First-principles data

Crystal & Space group & System & Method & Result & expt. \\
\hline
ordered Na$_{2.5}$Li$_{0.5}$Bi & P4/nmm & - & r2SCAN+rVV10 & density 4.39 g/cm³; energy above competing phases 13 meV/atom; cohesive energy 2.06 eV/atom & - \\
Rb8Mn4F19 & P4mm & - & r2SCAN+U & density 3.58 g/cm³; energy above competing phases 27 meV/atom & - \\
KIF & I4/mmm & - & r2SCAN+rVV10 & density 3.80 g/cm³; energy above competing phases 65 meV/atom; cohesive energy 3.00 eV/atom & - \\
K$_{2}$NiP$_{2}$ & Cmcm & - & r²SCAN & density 2.71 g/cm³; energy above competing phases -35 meV/atom; cohesive energy 3.21 eV/atom & - \\
CrMnBe$_{4}$ & F$\bar{4}$3m & - & r²SCAN & density 4.32 g/cm³; cohesive energy 3.85 eV/atom; states at Fermi level 0.63 per eV per atom & - \\
Zr$_{2}$Ta$_{2}$Os$_{7}$Ga$_{3}$ & R$\bar{3}$m & - & r²SCAN & density 15.96 g/cm³; cohesive energy 7.01 eV/atom; states at Fermi level 0.33 per eV per atom & - \\
Hf$_{2}$RhIn$_{8}$ & P4/mmm & - & r²SCAN & density 9.56 g/cm³; energy above competing phases 72 meV/atom; cohesive energy 3.63 eV/atom; states at Fermi level 0.41 per eV per atom & - \\
YHBr & R-3m & - & rev-vdW-DF2 & density 4.71 g/cm³; energy above competing phases -65 meV/atom; states at Fermi level 0.18 per eV per atom & - \\
calcium monouranate & Cmmm & spin polarization neglected & r²SCAN & density 6.41 g/cm³; cohesive energy 6.56 eV/atom & CaUO4 (R-3m): density 7.45 g/cm³ \\
Sr$_{2}$CoTeO$_{6}$ & P2$_{1}$/c & - & r2SCAN+U & density 6.02 g/cm³; energy above competing phases -46 meV/atom & - \\
HfIrSi & Pnma & - & GGA-PBE & density 13.85 g/cm³; energy above competing phases -153 meV/atom; cohesive energy 7.18 eV/atom; states at Fermi level 0.63 per eV per atom & - \\
GdAu$_{2}$ & Fddd & - & r²SCAN & density 14.18 g/cm³; energy above competing phases 30 meV/atom; cohesive energy 4.44 eV/atom; states at Fermi level 0.38 per eV per atom & - \\